Simulation summary

Within HSE06 on HSE06+D3(BJ) geometries, a Hf atom (bonded to 6 O at 1.95 to 2.68 Å; 2.5 Å from the defect's centre; 2.5 Å into the amorphous HfO2 from the interface) at an O vacancy (charge +2; 1.1 Å into the amorphous HfO2 from the interface) in a stack of HfO₂ (amorphous) on WS₂ (monolayer) (remark: one small model of the interface; atoms move off their sites; the defect has rebonded away from its first site) is found to have an intrinsic-atomic-orbital (IAO) charge of Hf (ground state) of 1.52 e.
A Hf atom (bonded to 6 O at 1.91 to 2.20 Å; 6.0 Å from the defect's centre; 1.7 Å into the monoclinic HfO2 from the interface) at interstitial H (charge -1; 4.2 Å into the monoclinic HfO2 from the interface) in a stack of monoclinic HfO₂(001)/amorphous SiO₂ stack was studied in HSE (remark: one small model of the interface), where its intrinsic-atomic-orbital (IAO) charge of Hf (ground state) equals 1.50 e.